First-principles data

According to DFT-PBEsol, 5-atom Bi cluster on the unpassivated (001) surface of β-Mo2N-type tetragonal W2N (lowest heaped or upright form) (remark: the surface is metastable, as it has a lower form) has a minimum Bi–Bi distance within the cluster of 2.99 Å, a closest contact with a surface N atom of 2.67 Å, a net atomic charge summed over the cluster, Bader method of -0.16 e, a total Hirshfeld spin moment of the cluster of 0.0 μ_B and a cluster–substrate binding energy excluding the relaxation of the detached cluster (positive = bound) of 9.18 eV.
At the r2SCAN+rVV10 level, monolayer WSe2 with an adsorbed Bi_2 cluster (lowest heaped or upright form) shows a minimum Bi–Bi distance within the cluster of 2.67 Å, a closest contact with a surface Se atom of 3.72 Å, a net atomic charge summed over the cluster, Bader method of 0.04 e, a total Hirshfeld spin moment of the cluster of 0.0 μ_B and a cluster–substrate binding energy excluding the relaxation of the detached cluster (positive = bound) of 0.29 eV.
At the r2SCAN+rVV10 level, bismuth cluster containing 3 atoms, supported on copper(111) (lowest flat-lying form) shows a minimum Bi–Bi distance within the cluster of 3.12 Å, a closest contact with a surface Cu atom of 2.63 Å, a net atomic charge summed over the cluster, Bader method of 0.37 e, a total Hirshfeld spin moment of the cluster of 0.0 μ_B and a cluster–substrate binding energy excluding the relaxation of the detached cluster (positive = bound) of 5.74 eV.
According to r2SCAN+rVV10, a 2-atom Bi cluster on bare AlN(10-10) (lowest flat-lying form) has a minimum Bi–Bi distance within the cluster of 3.08 Å, a closest contact with a surface N atom of 2.31 Å, a net atomic charge summed over the cluster, Bader method of -0.20 e, a total Hirshfeld spin moment of the cluster of 0.0 μ_B and a cluster–substrate binding energy excluding the relaxation of the detached cluster (positive = bound) of 3.57 eV.